According to r²SCAN, Ge2MnVY (No. 119) has a calculated band gap of 0.00 eV.
At the r²SCAN level, Ag15Al4Sn (No. 123) shows an interband ε2 (0.5 eV) of 56, an interband ε2 (0.75 eV) of 32, an interband ε2 (1 eV) of 19, an interband ε2 (1.25 eV) of 15, an interband ε2 (1.5 eV) of 10 and an interband ε2 (2 eV) of 8.9.
At the r²SCAN level, AuBa2In4Pt (No. 38) shows an absorption of a small sphere in water (400 to 700 nm) of 19 μm²/μm³ and an absorption of a small sphere in water (700 to 1350 nm) of 6.6 μm²/μm³.
According to GW (G0W0 from r2SCAN), dolomite-type C2MgO6Sr has a calculated band gap of 9.02 eV.
According to r2SCAN+rVV10, Rb2Sb2Ti (No. 72) has a formation energy of -0.57 eV per atom.
At the r²SCAN level, Li2PuS4Sb (No. 10) shows an electrons per atom (filled shells, S 3p) of 4.8 and a band centre from the valence band top (filled shells, S 3p) of -3.12 eV.
At the r2SCAN + spin-orbit coupling level, AuInS2 (P2/c) shows a valence spin splitting of 0.00 meV, a valence spin splitting coefficient α of 0.00 eV Å, a conduction spin splitting of 0.00 meV and a conduction spin splitting coefficient α of 0.00 eV Å.
According to r²SCAN, GaMn3V2 (No. 65) has a bulk modulus of 96 GPa.
At the r²SCAN level, AlGaMgO4 (No. 91) shows an elastic constant (C11) of 384 GPa, an elastic constant (C12) of 84.1 GPa, an elastic constant (C13) of 153 GPa, an elastic constant (C33) of 303 GPa, an elastic constant (C44) of 151 GPa and an elastic constant (C66) of 81.4 GPa.
At the r²SCAN level, AsSeSi2Ti2 (No. 99) shows a bulk modulus of 125 GPa.
According to r2SCAN+rVV10, BeCl3Cs (No. 12) has an elastic constant (C44) of 7.2 GPa, an elastic constant (C55) of 7.2 GPa, an elastic constant (C66) of 11.9 GPa, an elastic constant (C15) of 1.8 GPa, an elastic constant (C25) of 1.1 GPa and an elastic constant (C35) of -0.1 GPa.
At the r²SCAN level, Au6NiZn5 (No. 71) shows a states at the Fermi level per eV per atom of its element (Ni 3d) of 1.01, a states at the Fermi level per eV per atom of its element (Au 5d) of 0.074 and a states at the Fermi level per eV per atom of its element (Zn 3d) of 0.006.
At the r²SCAN level, BaIrZnGa2 (P4/mmm) shows a states at the Fermi level of 0.61 per eV per atom.
According to r²SCAN, Ir3Ni3Ru (No. 176) has a states at Fermi level with spin-orbit coupling of 1.22 per eV per atom and a cohesive energy with spin-orbit coupling of 5.53 eV/atom.
At the r2SCAN+U level, Cs2F12PbV3 (No. 12) shows a magnetisation of 0.27 T.
At the r²SCAN level, B4TaTi (No. 71) shows an elastic constant (C44) of 266 GPa, an elastic constant (C55) of 262 GPa and an elastic constant (C66) of 282 GPa.
According to r²SCAN, HfPd2Zn (No. 139) has an absorption of a small sphere in water (400 to 700 nm) of 13 μm²/μm³ and an absorption of a small sphere in water (700 to 1350 nm) of 4.3 μm²/μm³.
At the r2SCAN+rVV10 level, Cl5FRb2Ti (No. 107) shows an electrons per atom (filled shells, F 2p) of 5.5 and a band centre from the valence band top (filled shells, F 2p) of -3.81 eV.
At the r2SCAN+rVV10 level, AlCsSi (No. 129) shows a nearest neighbours (Al–Si) of 2.59 Å and a nearest neighbours (Cs–Si) of 3.52 Å.
At the r²SCAN level, Cu6NbPd12 (No. 148) shows a mean Bader basin volume (Nb) of 12.2 Å³, a mean Bader basin volume (Pd) of 15.5 Å³ and a mean Bader basin volume (Cu) of 11.5 Å³.
According to HSE, Na4Cd2Si3O10 (C2/c) has a calculated least direct gap of 4.47 eV and a calculated band gap with spin-orbit coupling of 4.46 eV.
According to r²SCAN, Al7Ni5Sc (No. 44) (remark: metallic, and in good metals electrons carry most of the heat) has a bulk over shear modulus of 1.58, a longitudinal sound speed of 7.31 km/s, a transverse sound speed of 4.28 km/s, a mean sound speed of 4.75 km/s, a Debye temperature of 596 K and a minimum lattice thermal conductivity of 1.6 W/(m K).
At the r²SCAN level, KEuW2O8 (C2/c) shows a magnetic moment of 0.00 μB per atom.
At the r2SCAN+rVV10 shifted to the HSE06 gap level, CsLiTe3Th (No. 63) shows a refractive index at 589 nm (along a) of 2.98, a refractive index at 589 nm (along b) of 2.60 and a refractive index at 589 nm (along c) of 2.87.